PET-OMat-S+D3(BJ) (machine-learned potential) run on Na2LiAg2AuC6 [C2] finished: bulk modulus = 33 GPa
DFT (PBEsol) run on Co4CuNb [F-43m] finished: net moment = 0.46 μB per atom
r2SCANh run on sodium hydroselenide [R3m] finished: calculated band gap = 3.77 eV
DFT (r2SCAN) run on RbCsH2Cl4 [I422] (remark: without LO-TO splitting) finished: top optical phonon = 869 cm⁻¹
DFT (PBEsol) run on W3MoAl2C2 [P3m1] finished: bulk modulus = 218 GPa
revM11 run on Al2CO [P-4m2], +4.5% biaxial strain in the (001) plane finished: calculated smallest direct gap = 7.948 eV
hybrid DFT (HSE06) run on TlAgSSe [I212121] finished: energy of formation = -0.25 eV per atom
rVV10 run on Ga3InTe3S [P3m1], pressure: 1.5 GPa (remark: without LO-TO splitting) finished: top optical phonon = 278 cm⁻¹
r2SCAN-L run on Cu7Ag [Fm-3m] finished: volume = 12.5 Å³ per atom
DFT (PBEsol) run on ThSi2-type YSi2 [I41/amd] finished: resistivity at 300 K = 27.0 μΩ cm [experiment: YSi2 (phase not stated): resistivity 69 μΩ cm (298 K)]
hybrid DFT (HSE06) run on TiSrP2O8 [C2/m] finished: calculated band gap = 4.39 eV [experiment: TiSrP2O8 (phase not stated): optical gap 3.6 eV (UV absorption edge, UV-Vis absorption)]
DFT (PBEsol) run on MgBeZn2Te4 [R3m] finished: energy of formation = -0.45 eV per atom